Task: estimate the r2SCAN meta-GGA result for Ti2MoSi6 (C222, No. 21) (at the lattice parameters of W2MoSi6).
Answer: mean NN distance 2.547 angstrom and mean bond length between the Ti site and its 10 nearest neighbours 2.618 angstrom

Q: What does DFT (PBEsol) give for NaSrBi (F-43m, No. 216) (remark: without LO-TO splitting)?
A: The highest optical phonon frequency at Γ is 137 cm-1.

Q: What does HSEsol give for CaNiSe2 (Cmcm, No. 63)?
A: The lowest zone-centre optic mode frequency (negative when imaginary) is -124.7 cm-1.

Q: What does HSE03 give for Zr3Pt (Pm-3n, No. 223)?
A: The lowest zone-centre optic mode frequency (negative when imaginary) is 93.86 cm-1.

Q: What does PET-OMat-S (machine-learned potential) give for TaNi6Sn (P4/mmm, No. 123) (biaxially strained by -2% in the (110) plane) (remark: without LO-TO splitting)?
A: The highest optical phonon frequency at Γ is 266 cm-1.

Q: What does r2SCAN meta-GGA give for W2ZnSi3 (P4mm)?
A: The DOS near EF (about ±0.2 eV) is 0.577 states/eV per atom, the free-carrier plasma energy averaged over all directions is 3.735 eV, the Drude plasma frequency for light polarized in the basal plane is 3.951 eV, the c-axis unscreened plasma energy is 3.258 eV, the direction-averaged ρλ is 12.81 10⁻¹⁶ Ω m² and the basal-plane ρλ is 11.58 10⁻¹⁶ Ω m².

Q: What does HSE06 hybrid DFT give for Sr6AsP3 (Cm, No. 8) (remark: doubtful: it relaxed to a cell whose proportions differ from the given one's by over 8%)?
A: The isotropic aggregate VS is 2.040 km s⁻¹ and the Debye temperature from elastic constants is 213.3 K.

Q: What does PBEsol+D3 give for Mg2CdSe3 (Cc, No. 9) (remark: doubtful: it includes the strain energy of another functional's geometry)?
A: The E_f is -0.98 eV atom⁻¹.

Q: What does DFT-LDA give for PtSBr2 (P21/m, No. 11) (biaxially strained by -2% in the (100) plane)?
A: The mean atomic volume is 22.1 Å^3/atom.

Task: estimate the DFT (PBEsol) result for YZn2Ge (Amm2, No. 38) (remark: without LO-TO splitting).
Answer: highest optical phonon frequency at Γ 224 cm-1

Q: What does DFT (PBEsol) give for Ba3Ca2SnS6 (C2, No. 5) (at the lattice parameters of Ba3Pb2SnS6) (remark: without LO-TO splitting)?
A: The highest optical phonon frequency at Γ is 244 cm-1.

Q: What does DFT (PBEsol) give for W2CoRh (Pmm2, No. 25)?
A: The DOS near EF (about ±0.2 eV) is 0.791 states/eV per atom, the average Fermi velocity is 4.415 10⁵ m/s, the GH is 143.0 GPa, the modulus of elasticity (Hill average) is 371.9 GPa, the free-carrier plasma energy averaged over all directions is 6.017 eV and the direction-averaged ρλ is 7.071 10⁻¹⁶ Ω m².